Calculated properties

According to rev-vdW-DF2, CHOH* on C₆H₆-precovered Mo(321), 1.2 C₆H₆ nm⁻² (simulation cell of 1.67 nm² in the surface plane) has a shortest C-Mo distance (adsorbate C, surface Mo) of 2.10 Å, a shortest O-Mo distance (adsorbate O, surface Mo) of 2.30 Å, a C–H bond length in the adsorbate of 1.10 Å, a C–O bond length in the adsorbate of 1.45 Å and an O–H bond length in the adsorbate of 0.99 Å.

According to rev-vdW-DF2, surface-bound CH₃CH₂CH₂ on silicon-terminated Mo₅Si₃(110) has a shortest C-Mo distance (adsorbate C, surface Mo) of 2.24 Å, a shortest H-Mo distance (adsorbate H, surface Mo) of 1.98 Å, a C–H bond length in the adsorbate of 1.16 Å and a C–C bond length in the adsorbate of 1.53 Å.